DFT results

According to transition-state theory on CCSD(T)//PBE0-D3(BJ), the gas-phase reaction TiCp2Cl2 + HF → TiCpFCl2 + CpH (remark: not checked against measurements; the barrier from the reactants' complex may be much higher) has a lg(k′/s⁻¹) at 200 °C and 100 Pa coreactant partial pressure, pseudo-first-order of -13.6, a lg(k′/s⁻¹) at 300 °C and 100 Pa coreactant partial pressure, pseudo-first-order of -10.8 and a lg(k′/s⁻¹) at 400 °C and 100 Pa coreactant partial pressure, pseudo-first-order of -8.7.
According to r2SCAN with semicore states, a Ga atom (bonded to 4 O at 1.82 to 1.91 Å) in amorphous InGaZnO4 of low density (4.75 g/cm³) (defect-free, quenched sample 6) (remark: such values missed their lab check; a learned potential made the glass) has a ⁷¹Ga quadrupole coupling constant (C_Q) of 18.3 MHz.